DFT results

We ran GGA-PBEsol on a thin (110)-oriented layer of FePd$_{2}$Zn (roughly 8 Å in thickness, outermost Zn sites occupied by In) and found that its net magnetic moment is 0.83 μB/atom.
When MnFe$_{3}$PtNi$_{3}$ in Imm2, #44 is calculated with HISS, the net magnetic moment is 2.00 μB/atom.